DFT results

Ru(0001) with adsorbed CH3C(CH3)OH | rev-vdW-DF2 | net charge of the adsorbed species by Bader analysis -0.20 e | Δφ on adsorption at 1.02 nm² per adsorbate -0.76 eV | highest harmonic vibrational frequency of the adsorbate 3492 cm-1
MeNH2 adsorbed on bare Mo(110), coverage 0.89 per nm², intact | r2SCAN+rVV10 | net charge of the adsorbed species by Bader partitioning 0.04 e | adsorption-induced work function change -0.82 eV
SiMe3Cl adsorbed on bare α-quartz SiO2(0001), closed by siloxane bridges, intact molecule, surface coverage 0.70 nm^-2 | r2SCAN+rVV10 | net charge of the adsorbed species by Bader partitioning 0.01 e | vacuum level shift ΔE_vac due to adsorption -0.18 eV
NH2 adsorbed on β-Si3N4(0001) with 6.0 NH2 and 6.0 NH per nm², coverage 0.67 per nm², intact | r2SCAN+rVV10 | net charge of the adsorbed species by Bader partitioning -0.07 e | vacuum level shift ΔE_vac due to adsorption 0.08 eV | absolute net spin population of the adsorbate from Hirshfeld analysis 0.89 Bohr magnetons